First-principles data

According to a learned potential, amorphous Si46Y34Al20 oxynitride with 27% N has a mass per unit volume of 3.698 g/cm³, an atomic density (N) of 77.96 atoms/nm³ and a coordination number averaged over all cations of 4.903. At the r2SCAN+rVV10 level, a-Hf24.9Zr6.3Al4.3Y3.9O32.1N28.5 (remark: a learned potential made the glass) shows a density (d) of 8.166 g/cm³, a Young's modulus of 147 GPa, an average number of nearest neighbors per cation of 5.67, a bond length (mean) of 2.138 Å and an energy of formation ΔEf of -2.69 eV/atom. At the r2SCAN+rVV10 level, a-Zr-Al-La-O (cation ratio Zr:Al:La = 34:33:33) (remark: a learned potential made the glass) shows a density (d) of 5.077 g/cm³, a Young's modulus of 108 GPa, an average number of nearest neighbors per cation of 5.87, a bond length (mean) of 2.193 Å and an energy of formation ΔEf of -3.57 eV/atom. At the a learned potential level, a-Si16.6Mg15Ta7.9O46N14.5 shows a mass per unit volume of 4.137 g/cm³, an atomic density (N) of 77.90 atoms/nm³ and a coordination number averaged over all cations of 4.571. At the r2SCAN+rVV10 level, a-Ga-Zn-Mg-O (cation ratio Ga:Zn:Mg = 63:32:5) (remark: a learned potential made the glass) shows a density (d) of 5.131 g/cm³, a Young's modulus of 101 GPa, an average number of nearest neighbors per cation of 4.36, a bond length (mean) of 1.920 Å and an energy of formation ΔEf of -1.92 eV/atom. At the r2SCAN+rVV10 level, amorphous arsenic-tellurium-selenium (31 at.% As, 31 at.% Te and 38 at.% Se) (remark: a learned potential made the glass) shows a density (d) of 4.980 g/cm³, a Young's modulus of 17.2 GPa, an average coordination number of 2.36, a bond length (mean) of 2.547 Å and an energy of formation ΔEf of 0.0283 eV/atom. According to r2SCAN+rVV10, a-Hf-Ba-O (cation ratio Hf:Ba = 61:39) (remark: a learned potential made the glass) has a density (d) of 7.390 g/cm³, a Young's modulus of 77.9 GPa, an average number of nearest neighbors per cation of 6.32, a bond length (mean) of 2.386 Å and an energy of formation ΔEf of -3.56 eV/atom. At the r2SCAN+rVV10 level, amorphous Ge50Te36Se14 (remark: a learned potential made the glass) shows a density (d) of 5.359 g/cm³, a Young's modulus of 30.0 GPa, an average coordination number of 3.00, a bond length (mean) of 2.644 Å and an energy of formation ΔEf of 0.0163 eV/atom. At the r2SCAN+rVV10 level, amorphous Al90Sc10 oxynitride with 27% N (remark: a learned potential made the glass) shows a density (d) of 3.205 g/cm³, a Young's modulus of 172 GPa, an average number of nearest neighbors per cation of 4.48, a bond length (mean) of 1.871 Å and an energy of formation ΔEf of -2.72 eV/atom. At the r2SCAN+rVV10 level, amorphous Si60B22Al18 oxynitride with 41% N (remark: a learned potential made the glass) shows a density (d) of 2.562 g/cm³, a Young's modulus of 130 GPa, an average number of nearest neighbors per cation of 3.79, a bond length (mean) of 1.660 Å and an energy of formation ΔEf of -2.06 eV/atom. At the r2SCAN+rVV10 level, amorphous Si oxynitride with 49% N (remark: a learned potential made the glass) shows a density (d) of 2.677 g/cm³, a Young's modulus of 155 GPa, an average number of nearest neighbors per cation of 4.00, a bond length (mean) of 1.692 Å and an energy of formation ΔEf of -1.90 eV/atom. At the r2SCAN+rVV10 level, a-ITZO (In:Zn:Sn = 40:32:28) (remark: a learned potential made the glass) shows a density (d) of 6.455 g/cm³, a Young's modulus of 109 GPa, an average number of nearest neighbors per cation of 5.29, a bond length (mean) of 2.088 Å and an energy of formation ΔEf of -1.72 eV/atom. At the r2SCAN+rVV10 level, a-Al-Ti-Ta-Hf-O (cation ratio Al:Ti:Ta:Hf = 50:25:20:5) (remark: a learned potential made the glass) shows a density (d) of 5.036 g/cm³, a Young's modulus of 132 GPa, an average number of nearest neighbors per cation of 5.21, a bond length (mean) of 1.908 Å and an energy of formation ΔEf of -3.22 eV/atom. According to r2SCAN+rVV10, amorphous germanium-arsenic-selenium (37 at.% Ge, 17 at.% As and 46 at.% Se) (remark: a learned potential made the glass) has a density (d) of 4.612 g/cm³, a Young's modulus of 27.3 GPa, an average coordination number of 2.89, a bond length (mean) of 2.439 Å and an energy of formation ΔEf of -0.101 eV/atom. According to r2SCAN+rVV10, a-Si26.1Al6.4Mg5.6B4.7O22.3N34.9 (remark: a learned potential made the glass) has a density (d) of 2.798 g/cm³, a Young's modulus of 166 GPa, an average number of nearest neighbors per cation of 3.99, a bond length (mean) of 1.772 Å and an energy of formation ΔEf of -1.77 eV/atom. According to r2SCAN+rVV10, a-Si32.2Sr2.6B2.2O48.5N14.5 (remark: a learned potential made the glass) has a density (d) of 2.634 g/cm³, a Young's modulus of 84.9 GPa, an average number of nearest neighbors per cation of 4.12, a bond length (mean) of 1.770 Å and an energy of formation ΔEf of -2.45 eV/atom. According to r2SCAN+rVV10, a-Si-Nb-Ge-O (cation ratio Si:Nb:Ge = 42:32:26) (remark: a learned potential made the glass) has a density (d) of 3.239 g/cm³, a Young's modulus of 56.2 GPa, an average number of nearest neighbors per cation of 4.45, a bond length (mean) of 1.772 Å and an energy of formation ΔEf of -2.59 eV/atom. At the r²SCAN level, magnesium-titanium-zirconium-boron metallic glass (40 at.% Mg, 21 at.% Ti, 18 at.% Zr and 21 at.% B) (remark: a learned potential made the glass) shows a density (d) of 3.550 g/cm³, an average coordination number of 11.8, a bond length (mean) of 2.908 Å and an energy of formation ΔEf of -0.0550 eV/atom. At the r²SCAN level, tungsten-copper metallic glass (59 at.% W and 41 at.% Cu) (remark: a learned potential made the glass) shows a density (d) of 15.41 g/cm³, an average coordination number of 12.4, a bond length (mean) of 2.741 Å and an energy of formation ΔEf of 0.435 eV/atom. At the r2SCAN+rVV10 level, a-Pb-Si-O (cation ratio Pb:Si = 50:50) (remark: a learned potential made the glass) shows a density (d) of 5.732 g/cm³, a Young's modulus of 42.7 GPa, an average number of nearest neighbors per cation of 4.43, a bond length (mean) of 2.074 Å and an energy of formation ΔEf of -2.33 eV/atom. At the r2SCAN+rVV10 level, a-(Hf0.64Si0.1Zr0.09Te0.17)O2 (remark: a learned potential made the glass) shows a density (d) of 7.566 g/cm³, a Young's modulus of 109 GPa, an average number of nearest neighbors per cation of 5.76, a bond length (mean) of 2.060 Å and an energy of formation ΔEf of -3.18 eV/atom. According to r2SCAN+rVV10, a-Ti-Y-O (cation ratio Ti:Y = 64:36) (remark: a learned potential made the glass) has a density (d) of 4.515 g/cm³, a Young's modulus of 132 GPa, an average number of nearest neighbors per cation of 6.15, a bond length (mean) of 2.097 Å and an energy of formation ΔEf of -3.55 eV/atom. At the r2SCAN+rVV10 level, a-ZTO (Sn:Zn = 66:34) (remark: a learned potential made the glass) shows a density (d) of 6.337 g/cm³, a Young's modulus of 128 GPa, an average number of nearest neighbors per cation of 5.41, a bond length (mean) of 2.050 Å and an energy of formation ΔEf of -1.71 eV/atom. According to r2SCAN+rVV10, a-In-Zn-W-Ga-O (cation ratio In:Zn:W:Ga = 55:28:10:7) (remark: a learned potential made the glass) has a density (d) of 6.563 g/cm³, a Young's modulus of 92.4 GPa, an average number of nearest neighbors per cation of 5.15, a bond length (mean) of 2.073 Å and an energy of formation ΔEf of -1.82 eV/atom.